DFT results

MoN<sub>2</sub>Zn [P6<sub>3</sub>/mmc]; SG4 (remark: doubtful: the gap is so narrow that the bands may be inverted); orientationally averaged effective hole mass (harmonic average): 0.791 m0
ordered In<sub>0.25</sub>Al<sub>0.75</sub>N [P2<sub>1</sub>], neutral In-on-Al antisite defect (site 1 of 3), 32-atom cell; DD-PBE0; calculated largest E<sub>g</sub> near the Fermi energy: 4.105 eV; calculated gap between the highest occupied and lowest unoccupied levels: 4.105 eV
Ag2TcI6 [R-3], sheet, 2 layers; r²SCAN+rVV10; vacuum work function: 5.67 eV
ordered Sc<sub>0.4</sub>Ga<sub>0.2</sub>Al<sub>0.4</sub>N [R3m], Ge atom occupying an Al lattice site (site 2 of 2), 1 in 8; vdW-DF3-opt2; calculated largest E<sub>g</sub> near the Fermi energy: 1.173 eV; calculated gap between the highest occupied and lowest unoccupied levels: 0.000 eV
Ge<sub>6</sub>HfNi<sub>6</sub> [P6/mmm]; DFT-PBEsol; incompressibility: 172 GPa
K2SrZn2S4 [C2/m]; PET-OMat-S (machine-learned potential); Voigt–Reuss–Hill shear modulus: 13.19 GPa; polycrystalline Young's modulus (Hill): 33.32 GPa; Voigt-Reuss-Hill Poisson ratio ν<sub>VRH</sub>: 0.263; polycrystalline longitudinal sound velocity: 3.713 km s⁻¹; aggregate shear-wave velocity V<sub>S</sub>: 2.106 km s⁻¹; Debye temperature derived from elastic moduli: 234.3 K
CaSc4Ga5 [P4/mmm]; DFT (r2SCAN); V/N: 19.6 Å³ per atom
CuLaO<sub>3</sub> [P2<sub>1</sub>/c]; DFT (r2SCAN); orientationally averaged effective hole mass (harmonic average): 2.743 m0